Computed values

We ran r2SCAN+D3(BJ) on a neutral vacant Bi site (Va_Bi) (site 2 of 2) in ruthenium silver bismuth oxide (RuAgBi2O6) in #146 (30-atom simulation cell, with respect to the elemental phases) (remark: doubtful: it includes the strain energy of another functional's geometry) and found that its formation energy is 4.3 eV.
We ran PBEsol on Bi substituting for Sb in Ca2ScSbO6 in P21/c (1 in 4) and found that its substitution energy E_sub is 2.7 eV.